HSEsol gives ZrPdZnIn (space group Imm2, No. 44) a volume of 17.3 Å³ per atom.